First-principles data

formula & space group & functional & result \\
\hline
Zr4SnSiC2 & P-6m2 & r2SCAN meta-GGA & 400–700 nm absorption cross section per volume of a sphere in water in the small-particle limit 14 μm²/μm³; 700–1350 nm absorption cross section per volume of a sphere in water in the small-particle limit 6.5 μm²/μm³ \\
monoclinic La₆PS₃Se₂ & C2/m & r2SCAN+rVV10 & average net Bader charge per La atom 1.59 e; average net Bader charge per P atom -1.88 e; average net Bader charge per Se atom -1.47 e; average net Bader charge per S atom -1.57 e \\
monoclinic KO₈TeV₂ & C2/m & r2SCAN meta-GGA & interband imaginary permittivity ε″ at 0.5 eV 0.00; interband imaginary permittivity ε″ at 0.75 eV 0.00; interband imaginary permittivity ε″ at 1 eV 0.01; interband imaginary permittivity ε″ at 1.25 eV 0.32; interband imaginary permittivity ε″ at 1.5 eV 6.8; interband imaginary permittivity ε″ at 2 eV 1.1 \\
monoclinic AgBa₄I₂Tl & P2/m & r2SCAN+rVV10 & ρλ along the worst axis 117 ×10⁻¹⁶ Ω m²; transport spin polarization 11 % \\
orthorhombic AlNiPd₄ & Cmmm & r2SCAN meta-GGA & largest local spin moment inside an integration sphere 0.89 Bohr magnetons \\
orthorhombic Ta₁₄TiW & Cmmm & r2SCAN meta-GGA & net magnetic moment μ 0.02 μ_B/atom \\
BaCa2Si6 & Immm & r2SCAN meta-GGA & K_0 57 GPa \\
La2ZnScS5 & Cmc21 & r2SCAN meta-GGA & N_5d(E_F) of La in states/(eV·La atom) 0.38; N_4f(E_F) of La in states/(eV·La atom) 0.14; N_3d(E_F) of Zn in states/(eV·Zn atom) 0.001; N_3d(E_F) of Sc in states/(eV·Sc atom) 0.53; N_3p(E_F) of S in states/(eV·S atom) 0.026 \\
monoclinic C₇H₁₁CuI₂N₂ & C2/m & HSE06 hybrid DFT & theoretical E_g^dir 2.67 eV; theoretical SOC-corrected band gap 2.55 eV; theoretical lowest direct energy gap with spin–orbit effects 2.56 eV \\
trigonal Ga₂Ni₃PtY₂ & P3m1 & r2SCAN meta-GGA & mean Bader atomic volume of yttrium 15.1 Å3; mean Bader atomic volume of nickel 16.3 Å3; mean Bader atomic volume of platinum 24.4 Å3; mean Bader atomic volume of gallium 16.2 Å3 \\
CaCrNpO6 & C2/c & r2SCAN shifted to the HSE06 gap & theoretical onset–gap separation (E_onset − E_gap) 0.24 eV; photon energy hν at the 10 per micron onset of direct absorption 3.67 eV; linear absorption coefficient (direct transitions, 589 nm) 0.00 per μm; limiting efficiency of a 0.5-micrometre-thick solar cell based on the direct absorption spectrum 8.0 % \\
hexagonal Ca₅Ni₉P₇ & P6̄ & r2SCAN meta-GGA & formation energy from the elements -0.84 eV/atom \\